wurtzite-kesterite Ag2S4SiZn
functional: HSE06 with spin-orbit coupling where it matters, at 300 K
HSE06 hole DOS mass: 1.03 mₑ

Cu2Se2SiTe2Zn [#5]
functional: HSE06 with spin-orbit coupling where it matters, at 300 K
HSE06 hole DOS mass: 0.52 mₑ

CdSiP2 [I-42d]
functional: HSE06 with spin-orbit coupling where it matters, at 300 K
HSE06 hole DOS mass: 0.44 mₑ

wurtzite AlN [P63mc]
functional: HSE06 with spin-orbit coupling where it matters, at 300 K
HSE06 hole DOS mass: 1.65 mₑ

AgZn3InS5 [P1]
functional: HSE06 with spin-orbit coupling where it matters, at 300 K
HSE06 hole DOS mass: 1.36 mₑ

AgGaTe2 [I-42d]
functional: HSE06 with spin-orbit coupling where it matters, at 300 K
HSE06 hole DOS mass: 0.34 mₑ

SrCaGe [Pnma]
functional: HSE06 with spin-orbit coupling where it matters, at 300 K
HSE06 hole DOS mass: 1.27 mₑ

CdCuGaS3 [#9], carriers: holes
functional: HSE06 with spin-orbit coupling where it matters, at 300 K
HSE06 hole DOS mass: 1.27 mₑ

rock-salt CaTe [#225]
functional: HSE06 with spin-orbit coupling where it matters, at 300 K
HSE06 hole DOS mass: 0.67 mₑ

ordered CuIn0.5Ga0.5Te2 [#82]
functional: HSE06 with spin-orbit coupling where it matters, at 300 K
HSE06 hole DOS mass: 0.60 mₑ

AsBaCdF [#129]
functional: HSE06 with spin-orbit coupling where it matters, at 300 K
HSE06 hole DOS mass: 1.07 mₑ

Ag2GeMgTe4 [#82], carriers: holes
functional: HSE06 with spin-orbit coupling where it matters, at 300 K
HSE06 hole DOS mass: 0.50 mₑ